Computed values

AlCo₂Gd₂ [Immm] was studied in r²SCAN, where its rigidity modulus equals 31 GPa and its elastic modulus equals 82 GPa.
Within r²SCAN, BaN₂Ti [P2₁/c] is found to have a calculated density of 4.92 g/cm³, an energy relative to competing phases of 15 meV per atom and an E_coh of 5.58 eV atom⁻¹.
Within r²SCAN, the Ga₃Tb₂Zn₂ (112) surface [Cmcm] is found to have an E_surf of 1.2 J/m2.
the OSc₃Zn (100) surface [Pm3̄m] was studied in r²SCAN (remark: on the Sc2O side of (100), with the saddle 0.14 eV below the gas), where its Ea(H₂(g) dissociative adsorption, r2SCAN) equals 0 eV.
Within HSE06+D3, Sn2Sb2Se5 [P-3m1] is found to have an enthalpy of formation of -0.3 eV atom⁻¹. In the lab, Sn2Sb2Se5 (phase not stated) shows a formation enthalpy of -338.6 kJ/mol (298 K, EMF).
Mo₄W₅ [I4/mmm] was studied in r²SCAN, where its magnetization M equals 0.0 μB/atom.
Within r2SCAN+rVV10, Cd₂₄Hg₇PtTe₃₂ [P2] is found to have a V/N of 34 Å³ per atom.
Mg3BiSb [P3m1] was studied in r2SCAN+rVV10, where its magnetization M equals 0.0 μB/atom.